DFT results

crystal; system; functional; Si–Cl distance in the transition state, breaking bond [Å]; imaginary frequency of the transition state (magnitude, rigid slab) [cm^-1]; net Bader charge of the adsorbate at the transition state [e]; change in forward activation energy on including zero-point energy [eV]
reaction SiCl* → Cl* + Si* on Ni-terminated δ-Ni2Si(100) (axes b < a < c) precovered with 3.8 SiCl per nm²; 1.05 nm² cell; rev-vdW-DF2; 2.46; 53; 0.15; -0.02